Simulation summary

* SrCaSn [Pnma]: r²SCAN+rVV10 density 3.96 g/cm³, energy above competing phases -36 meV/atom, cohesive energy 3.36 eV/atom
* Na4GaVN4 [P21212]: r²SCAN density 3.30 g/cm³, energy above competing phases 4 meV/atom, cohesive energy 3.64 eV/atom
* tetragonal OsBeSi [I4mm, tetragonal]: r²SCAN density 11.14 g/cm³, energy above competing phases 7 meV/atom, cohesive energy 6.04 eV/atom
* triclinic LiYMo6Se8 [P1, triclinic]: r²SCAN density 6.49 g/cm³, energy above competing phases 15 meV/atom, cohesive energy 4.63 eV/atom
* monoclinic Sr3P2 [C2/m, monoclinic]: r²SCAN density 3.30 g/cm³, cohesive energy 3.70 eV/atom [measured: Sr3P2 (phase not stated): density 2.68 g/cm³]
* orthorhombic W2SbTe3 [Pmn21, orthorhombic]: r²SCAN+rVV10 density 9.69 g/cm³, cohesive energy 4.47 eV/atom, states at Fermi level 0.413 per eV per atom
* cubic Si2TeO7 [Pa-3, cubic]: r²SCAN density 3.70 g/cm³, energy above competing phases 53 meV/atom, cohesive energy 5.28 eV/atom
* rhombohedral Sr6O5Cl2 [R-3m, rhombohedral]: r²SCAN+rVV10 density 4.42 g/cm³, energy above competing phases 113 meV/atom, cohesive energy 5.11 eV/atom
* tetragonal HfTiGe2AsTe [P4/nmm, tetragonal]: r²SCAN+rVV10 density 8.15 g/cm³, energy above competing phases 51 meV/atom, cohesive energy 4.92 eV/atom, states at Fermi level 0.26 per eV per atom
* cubic Ni7Al [Fm-3m, cubic]: r²SCAN density 8.45 g/cm³, energy above competing phases 23 meV/atom, cohesive energy 4.71 eV/atom, states at Fermi level 1.03 per eV per atom
* CsGaTeS [Cc]: r²SCAN density 4.03 g/cm³, energy above competing phases 33 meV/atom, cohesive energy 3.23 eV/atom
* tetragonal Ir2NbGa [P4/nmm, tetragonal]: r²SCAN density 14.84 g/cm³, energy above competing phases 269 meV/atom, cohesive energy 6.25 eV/atom, states at Fermi level 0.60 per eV per atom
* tetragonal CsTbTeCl2 [P4/mbm, tetragonal]: r²SCAN+rVV10 density 4.79 g/cm³, energy above competing phases 75 meV/atom
* orthorhombic RhPd4Ga2Ge [Pbam, orthorhombic]: r²SCAN+rVV10 density 10.73 g/cm³, energy above competing phases 63 meV/atom, cohesive energy 4.79 eV/atom, states at Fermi level 0.38 per eV per atom
* IrB [Cmcm]: r²SCAN density 14.65 g/cm³, energy above competing phases -11 meV/atom, cohesive energy 6.89 eV/atom, states at Fermi level 0.11 per eV per atom
* hexagonal TaNb2SnC2 [P-6m2, hexagonal], nonmagnetic calculation: r²SCAN density 9.93 g/cm³, cohesive energy 7.01 eV/atom, states at Fermi level 0.527 per eV per atom
* orthorhombic VWSn [Cmcm, orthorhombic]: r²SCAN density 10.66 g/cm³, cohesive energy 5.23 eV/atom, states at Fermi level 0.59 per eV per atom
* orthorhombic Hf(BH4)2F2 [Fmm2, orthorhombic]: r²SCAN+rVV10 density 3.42 g/cm³, cohesive energy 3.98 eV/atom
* monoclinic LiGeO2F [Pm, monoclinic]: r²SCAN density 4.91 g/cm³, energy above competing phases 46 meV/atom, cohesive energy 4.72 eV/atom
* Ti5TaPd8 [Pmmm]: r²SCAN density 9.71 g/cm³, energy above competing phases 26 meV/atom, cohesive energy 5.14 eV/atom, states at Fermi level 0.74 per eV per atom
* Zr8Ga3C6 [P2/m]: r²SCAN density 6.77 g/cm³, cohesive energy 6.76 eV/atom, states at Fermi level 0.182 per eV per atom
* orthorhombic USeS [Pnma, orthorhombic]: r²SCAN density 8.66 g/cm³, energy above competing phases -28 meV/atom, cohesive energy 5.38 eV/atom, states at Fermi level 0.02 per eV per atom
* cubic ordered CoRhGa1.5Al0.5 [Pn-3m, cubic]: r²SCAN density 9.14 g/cm³, energy above competing phases 26 meV/atom, cohesive energy 4.60 eV/atom, states at Fermi level 0.24 per eV per atom
* tetragonal CuAlSi2P4 [P-42m, tetragonal]: r²SCAN density 3.05 g/cm³, energy above competing phases 36 meV/atom, cohesive energy 4.17 eV/atom
* triclinic TiGe6NbMoF24 [P-1, triclinic]: r²SCAN+U+rVV10 density 3.92 g/cm³, energy above competing phases 17 meV/atom
* Ga2S3 [C222]: r²SCAN density 3.67 g/cm³, cohesive energy 3.68 eV/atom [measured: Ga2S3 (Cc): cohesive energy 3.92 eV per atom (heats of formation); Ga2S3 (monoclinic, Cc): density 3.7 g/cm³ (298 K)]
* monoclinic LiVO2(OH)2 [C2/c, monoclinic]: r²SCAN+rVV10 density 2.93 g/cm³, energy above competing phases 18 meV/atom, cohesive energy 4.81 eV/atom
* monoclinic BaSrIr [P21/m, monoclinic]: vdW-DF-cx density 5.97 g/cm³, energy above competing phases 41 meV/atom, states at Fermi level 1.06 per eV per atom
* CoPt2 [P-3m1]: r²SCAN density 17.56 g/cm³, energy above competing phases 41 meV/atom, cohesive energy 5.48 eV/atom, states at Fermi level 0.84 per eV per atom
* triclinic GdCu18In9Ga8O36 [P1, triclinic]: r²SCAN density 6.40 g/cm³, energy above competing phases 49 meV/atom, cohesive energy 4.51 eV/atom
* rhombohedral ordered Mg0.5Hg0.5Se [R-3m, rhombohedral]: r²SCAN+rVV10 density 5.76 g/cm³, cohesive energy 2.75 eV/atom
* ZrRh2Bi [I4/mmm]: GGA-PBEsol density 12.01 g/cm³, energy above competing phases 168 meV/atom, states at Fermi level 0.90 per eV per atom